r2SCAN+rVV10 with HSE06 band edges predicts that a Fm-3m SrF2(110)/Aea2 Si2CN4(100) heterostructure has a valence band discontinuity ΔE_v (positive if higher in SrF2) of -2.57 eV and a conduction band discontinuity ΔE_c (positive if higher in SrF2) of 0.728 eV.
r2SCAN+rVV10 predicts that Pm-3m SrHg(100) on I-42d CdSiAs2(101) (remark: this method failed a lab check: work of separation) has an interface separation energy of 1.39 J m-2.
r2SCAN+rVV10 gives I41/amd Sn(110) on C2/c Y2SiO5(11-1), fit 2 (remark: this method failed a lab check: work of separation) an interface separation energy of 0.773 J m-2.
r2SCAN+rVV10 predicts that Fm-3m Li2S(111) deposited on Fd-3m ZnAl2S4(111) has an interface separation energy of 1.14 J m-2, a minimum interfacial distance of 2.17 Å and an interface dipole of -0.996 eV.
r2SCAN+rVV10 with HSE06 band edges predicts that a P4/nmm CaHI(001)/Fd-3m Si(100) heterostructure has a valence band discontinuity ΔE_v (positive if higher in CaHI) of -1.26 eV and a conduction band discontinuity ΔE_c (positive if higher in CaHI) of 1.54 eV.
r2SCAN+rVV10 with HSE06 band edges predicts that the Im-3m W(100)/P42/nmc HfO2(001) contact (remark: this method failed a lab check: a barrier's change between two metals on one substrate) has a Schottky barrier Φ_n of 1.78 eV and a Schottky barrier Φ_p of 4.52 eV.
r2SCAN+rVV10 gives F-43m HfPdSn(100) deposited on Fm-3m MnO(100) an interface separation energy of 1.06 J m-2, a minimum interfacial distance of 2.19 Å and an interface dipole of 0.438 eV.
r2SCAN+rVV10 with HSE06 band edges gives the Fm-3m TiN(100)/P21/c Ba2TiO4(001) contact (remark: this method failed a lab check: a barrier's change between two metals on one substrate) a Schottky barrier Φ_n of 1.83 eV and a Schottky barrier Φ_p of 3.93 eV.
r2SCAN+rVV10 with HSE06 band edges gives an I-42d SiO2(001)/Fm-3m PbSe(100) heterostructure a valence band discontinuity ΔE_v (positive if higher in SiO2) of -4.40 eV and a conduction band discontinuity ΔE_c (positive if higher in SiO2) of 3.12 eV.
r2SCAN+rVV10 predicts that Pnnm RuSb2(110) on P21/m ZrSe3(001), fit 2 has an interface separation energy of 0.335 J m-2, a minimum interfacial distance of 2.88 Å and an interface dipole of -0.752 eV.
DFT-HSE06 gives triclinic As2CaP (P-1) an assured DOS mass m_d* for holes from HSE06 of 0.53 m₀.
a dielectric-dependent hybrid + spin-orbit coupling gives the KNbO3/LaScO3 interface (substrate: LaScO3(001)) a valence band discontinuity ΔE_v (positive if higher in KNbO3) of 0.278 eV, a theoretical E_g(KNbO3) of 2.79 eV and a theoretical E_g(LaScO3) of 6.17 eV.
DFT-r2SCAN gives the a-SiO2/a-HfO2 interface with Ac–Sm oxide interlayer (cation ratio 50:50) (remark: a learned potential made the glass) a ΔVt of -0.568 V, an added thickness of 3.09 Å and a (E − E_crystalline oxide) per cation of -0.434 eV.
r2SCAN+rVV10 gives Ta8Sn (I4/mmm) a W_ad on Zn(0001) (r²SCAN+rVV10) of 3.11 J m-2 and a ratio of work of adhesion to work of cohesion for the interface with Zn(0001) (DFT, r2SCAN+rVV10) of 2.615.
r2SCAN+rVV10 gives Pm-3n Nb3Pt(100) deposited on Pm-3n Nb3Au(100) an interface separation energy of 5.54 J m-2, a minimum interfacial distance of 2.55 Å and a work function difference (Nb3Pt minus Nb3Au) of 0.550 eV.
r2SCAN+rVV10 with HSE06 band edges gives a Fm-3m MgS(100)/R-3c Al2O3(11-23) heterostructure a valence band discontinuity ΔE_v (positive if higher in MgS) of 2.69 eV and a conduction band discontinuity ΔE_c (positive if higher in MgS) of -1.67 eV.
r2SCAN+rVV10 gives Fm-3m ZrN(100) on I4/mmm CaO2(001), fit 2 a minimum interfacial distance of 1.89 Å and an interface dipole of -0.685 eV.
r2SCAN+rVV10 with HSE06 band edges gives monolayer WSeS stacked on monolayer HfS2 (remark: this method failed a lab check: barrier for holes) a valence band discontinuity ΔE_v (positive if higher in HfS2) of -0.965 eV.
r2SCAN+rVV10 gives Fm-3m TiN(100) deposited on Cc Cu2SnS3(010) (remark: this method failed a lab check: work of separation) an interface separation energy of 1.20 J m-2.
r2SCAN+rVV10 predicts that P63/mmc Zr(0001) deposited on Cc Ga2S3(010) has a minimum interfacial distance of 2.50 Å.
r2SCAN+rVV10 with HSE06 band edges gives the Pm-3m AuZn(100)/P4/mbm KAlF4(001) contact (remark: this method failed a lab check: a barrier's change between two metals on one substrate) a Schottky barrier Φ_n of 4.30 eV and a Schottky barrier Φ_p of 5.40 eV.
HSE06 with r2SCAN's spin-orbit shift gives WSe2 on HgI2 a theoretical E_g(HgI2) of 2.56 eV and a theoretical E_g(WSe2) of 1.72 eV.
r2SCAN+rVV10 predicts that Fm-3m Cs2TeBr6(100) deposited on Pm-3m SrTiO3(100) has an interface separation energy of 0.211 J m-2, a minimum interfacial distance of 3.27 Å and an interface dipole of 0.464 eV.
r2SCAN+rVV10 with HSE06 band edges gives Pm-3m ZrRu(100) on P-1 HfZrO4(001) [baddeleyite (001)] (remark: this method failed a lab check: a barrier's change between two metals on one substrate) a Schottky barrier Φ_n of 0.749 eV and a Schottky barrier Φ_p of 4.62 eV.